LDA gives alpha-GaPO4 in P3121 (+3.6% biaxial strain in the (0001) plane) (remark: doubtful) a harmonic average of the effective mass of holes over crystal directions of 5.189 m0.
LDA predicts that tetragonal ordered SrSn0.5Ge0.5F4 in P4mm, No. 99 (remark: doubtful) has a harmonic average of the effective mass of holes over crystal directions of 6.088 m0.
LDA predicts that TiSiO4 in Cmmm has a harmonic average of the effective mass of holes over crystal directions of 1.769 m0.
PBEsol predicts that Cd3ZnTe2Se2 in Pm (-2.25% biaxial strain in the (001) plane) has a harmonic average of the effective mass of holes over crystal directions of 0.160 m0, a strain energy Es of 7.176 meV per atom and an average of the two in-plane principal stresses (tension taken as positive) of -1.674 GPa.
LDA gives nitratine (NaNO3) (biaxial ε∥ = +0.75%, (11-20) plane) (remark: doubtful) a harmonic average of the effective mass of holes over crystal directions of 6.632 m0.
GLLB-SC predicts that ZrO2 in P42/nmc (remark: doubtful) has a harmonic average of the effective mass of holes over crystal directions of 1.701 m0.
PBE predicts that cubic AuCa2N in Fm-3m, No. 225 (pressure: 5 GPa) (remark: doubtful: the gap is so narrow that the bands may be inverted) has a harmonic average of the effective mass of holes over crystal directions of 0.221 m0.
GLLB-SC gives tetragonal GeSi2 in I-4m2, No. 119 (-1% [001] uniaxial strain) a harmonic average of the effective mass of holes over crystal directions of 0.196 m0.
PBE predicts that HfSnSi2O8 in P2 (remark: doubtful) has a harmonic average of the effective mass of holes over crystal directions of 2.559 m0.
PBEsol gives tetragonal Ca4PSbO in I4mm, No. 107 (biaxial ε∥ = -0.8%, (001) plane) a harmonic average of the effective mass of holes over crystal directions of 0.332 m0, a strain energy Es of 1.261 meV per atom and an average of the two in-plane principal stresses (tension taken as positive) of -1.099 GPa.
rSCAN predicts that monoclinic In2Ge2O7 has a harmonic average of the effective mass of holes over crystal directions of 1.413 m0.
PBE gives orthorhombic GaCuSTe in I212121, No. 24 (biaxial ε∥ = -0.8%, (010) plane) (remark: doubtful: the gap is so narrow that the bands may be inverted) a harmonic average of the effective mass of holes over crystal directions of 0.109 m0.
MS2 predicts that monoclinic ordered Sc0.4In0.4Al0.2N in Cm, No. 8 has a harmonic average of the effective mass of holes over crystal directions of 0.704 m0.
PBE+D3 predicts that GaAlO3 in R3c (-1% biaxial strain in the (0001) plane) has a harmonic average of the effective mass of holes over crystal directions of 1.481 m0.
PBEsol gives Ba2In2O5 in Ima2 (remark: doubtful) a harmonic average of the effective mass of holes over crystal directions of 0.716 m0.
PBEsol predicts that monoclinic ordered Ge0.5Si0.5O2 in C2, No. 5 (remark: doubtful) has a harmonic average of the effective mass of holes over crystal directions of 3.494 m0.